{"formula": "monoclinic gallium oxide", "case": "Be_{Ga}–H_{i} center, charge 0, on the Ga site with 4 O at 1.84 to 1.87 Å, atom: Be with 4 O at 1.60 to 1.94 Å, part of the defect", "xc": "r2SCAN", "ground-state q_Bader(Be) [e]": 1.74}